Computed values

When tetragonal LaZnAs2 (P4/nmm) is calculated with r²SCAN, the atomic volume is 22 Å3/atom.
When the (11-20) surface of LiBa2CuP2 (P-6m2) (10.7 Å film) is calculated with r2SCAN+D3(BJ), the electron affinity (EA) is 2.1 eV.
When the (10-10) surface of BaPd2Ga (P63/mmc) (7.6 Å film) is calculated with r²SCAN, the E_vac − E_F is 3.0 eV.
When tetragonal Ta4Mo (I4/m) is calculated with PET-OMAD-S (machine-learned potential), the atomic volume is 17 Å3/atom.
We ran r²SCAN on the (11-20) facet of rhombohedral CaRuO3 (R-3c) (5.5 Å film) (remark: doubtful: the cell isn't fully relaxed) and found that its magnetization M is 0.4 μB/atom.
When a V_As⁰ center in trigonal HfNi2As2 (P-3m1) (30-atom cell) is calculated with r²SCAN, the electronic density of states near the Fermi level (within about 0.4 eV) is 0.610 states/eV per atom.
We ran PBEsol on the (100) facet of tetragonal TiIrCoGe (I-4m2) (9.6 Å film) and found that its computed VBM–CBM gap is 0.0 eV.
We ran r²SCAN on FrAgS (Cmcm) and found that its effective mass of electrons is 0.38 mₑ.
We ran HSE06 on Ti6CoSe2 (P-62m) (remark: doubtful: it includes the strain energy of another functional's geometry) and found that its ΔE_f is -0.7 eV atom⁻¹.
We ran PET-OMat-S (machine-learned potential) on a Cl_S center (site 2 of 3) in hexagonal Mo3VS6Se2 (P-6m2) (1 in 18) (remark: doubtful: it includes the strain energy of another functional's geometry) and found that its substitution energy is 0.5 eV.
When a Ni_Ru center in hexagonal WMoRu3Co3 (P-6m2) (1 in 9) is calculated with HSE06, the electronic density of states near the Fermi level (within about 0.4 eV) is 0.412 states/eV per atom.
We ran r²SCAN on a V_Y⁰ center in rhombohedral LaYPS (R3m) (52-atom cell) and found that its electronic density of states near the Fermi level (within about 0.4 eV) is 0.300 states/eV per atom.
When a (100)-cut slab of Mn2Hg5 (about 10 Å thick, with Cd for the outermost Hg) is calculated with PBEsol+DMFT, the highest long-lived on-site d-electron moment in the paramagnetic (PM) phase is 3.727 μB and the largest unscreened (instantaneous) d-shell local moment is 3.796 μB.
We ran PBEsol on a V_Sn⁰ center (site 1 of 3) in monoclinic HfSn3S8 (Pm) (24-atom cell) (remark: doubtful) and found that its total spin magnetic moment of the cell is 0.210 μB and its max. atomic spin moment m_s is 0.055 μB.
We ran HSE06 on a V_C⁰ center (next to 6 Mo) in trigonal CrMo3C2N2 (P3m1) (32-atom cell, from the pure elements) (remark: doubtful: it includes the strain energy of another functional's geometry) and found that its ΔE_f is 2.0 eV.
We ran HISS on the (010) facet of orthorhombic FeCo5 (Cmmm) (21.0 Å film) and found that its computed VBM–CBM gap is 0.0 eV.